Simulation summary

r²SCAN shifted to the HSE06 gap predicts that PbMgCr2O8 (P-3m1) has a refractive index at long wavelengths of 2.11, an electronic permittivity of 4.44, a refractive index at 589 nm of 2.20, a birefringence at long wavelengths of 0.043, a birefringence at 589 nm of 0.074 and a Abbe number of 15. r²SCAN+rVV10 shifted to the HSE06 gap gives RbAgYCl5 (C2/c) a refractive index at long wavelengths of 1.71, an electronic permittivity of 2.94, a refractive index at 589 nm of 1.74, a birefringence at long wavelengths of 0.032, a birefringence at 589 nm of 0.037 and a Abbe number of 37. r²SCAN+U shifted to the HSE06 gap predicts that K2UI5 (Pnma) has a refractive index at long wavelengths of 1.98, an electronic permittivity of 3.91, a refractive index at 589 nm of 2.06, a birefringence at long wavelengths of 0.024, a birefringence at 589 nm of 0.036 and a Abbe number of 15. r²SCAN+U shifted to the HSE06 gap predicts that HgCoV2O7 (C2) has a refractive index at long wavelengths of 2.23, an electronic permittivity of 4.95, a refractive index at 589 nm of 2.34, a birefringence at long wavelengths of 0.194, a birefringence at 589 nm of 0.224 and a Abbe number of 13. r²SCAN+rVV10 shifted to the HSE06 gap gives Cs2ThAt6 (Fm-3m) a refractive index at long wavelengths of 2.12, an electronic permittivity of 4.50, a refractive index at 589 nm of 2.24, a Abbe number of 11, an onset of direct absorption at 1 per μm of 3.54 eV and a calculated onset above band gap of 0.22 eV. r²SCAN shifted to the HSE06 gap predicts that Ba2Cu5F14 (C2/c) has a refractive index at long wavelengths of 1.56, an electronic permittivity of 2.43, a refractive index at 589 nm of 1.58, a birefringence at long wavelengths of 0.050, a birefringence at 589 nm of 0.056 and a Abbe number of 49. r²SCAN+rVV10 shifted to the HSE06 gap gives TmPaS4 (P2/m) a refractive index at long wavelengths of 2.45, an electronic permittivity of 5.99, a refractive index at 589 nm of 2.64, a birefringence at long wavelengths of 0.291, a birefringence at 589 nm of 0.352 and an onset of direct absorption at 1 per μm of 2.73 eV. r²SCAN+U shifted to the HSE06 gap gives Ti3Sn2V(PO4)6 (R3) a refractive index at long wavelengths of 1.88, an electronic permittivity of 3.55, a refractive index at 589 nm of 1.82, a birefringence at long wavelengths of 0.161, a birefringence at 589 nm of 0.218 and an onset of direct absorption at 1 per μm of 1.65 eV. r²SCAN shifted to the HSE06 gap gives BiOsSe (P21/c) a refractive index at long wavelengths of 4.29, an electronic permittivity of 18.4, a refractive index at 589 nm of 4.95, a birefringence at long wavelengths of 0.388, a birefringence at 589 nm of 0.917 and an onset of direct absorption at 1 per μm of 1.44 eV. r²SCAN shifted to the HSE06 gap predicts that K3CuF6 (P2_1/c) has a refractive index at long wavelengths of 1.48, an electronic permittivity of 2.19, a refractive index at 589 nm of 1.50, a birefringence at long wavelengths of 0.004, a birefringence at 589 nm of 0.004 and a Abbe number of 32. r²SCAN shifted to the HSE06 gap gives Cs3Mn2H9 (P63/mmc) a refractive index at long wavelengths of 1.82, an electronic permittivity of 3.31, a refractive index at 589 nm of 1.97, a birefringence at long wavelengths of 0.307, a birefringence at 589 nm of 0.564 and an onset of direct absorption at 1 per μm of 2.48 eV. r²SCAN+U shifted to the HSE06 gap gives Tl2AgUBr8 (P2/m) a refractive index at long wavelengths of 2.02, an electronic permittivity of 4.07, a refractive index at 589 nm of 2.13, a birefringence at long wavelengths of 0.130, a birefringence at 589 nm of 0.157 and an onset of direct absorption at 1 per μm of 1.82 eV. r²SCAN+U+rVV10 shifted to the HSE06 gap gives CsKFe2Cl8 (C2/m) a refractive index at long wavelengths of 1.69, an electronic permittivity of 2.86, a refractive index at 589 nm of 1.74, a birefringence at long wavelengths of 0.032, a birefringence at 589 nm of 0.038 and a Abbe number of 17. r²SCAN+rVV10 shifted to the HSE06 gap gives C8H16N2O3 (P-1) a refractive index at long wavelengths of 1.60, an electronic permittivity of 2.56, a refractive index at 589 nm of 1.62, a birefringence at long wavelengths of 0.105, a birefringence at 589 nm of 0.114 and a Abbe number of 56. r²SCAN shifted to the HSE06 gap gives NaYSiS4 (P2_1) a refractive index at long wavelengths of 2.19, an electronic permittivity of 4.78, a refractive index at 589 nm of 2.27, a birefringence at long wavelengths of 0.086, a birefringence at 589 nm of 0.102 and a Abbe number of 20. r²SCAN shifted to the HSE06 gap gives LaAcO2Te (I4mm) a refractive index at long wavelengths of 2.41, an electronic permittivity of 5.80, a refractive index at 589 nm of 2.56, a birefringence at long wavelengths of 0.122, a birefringence at 589 nm of 0.183 and a Abbe number of 11.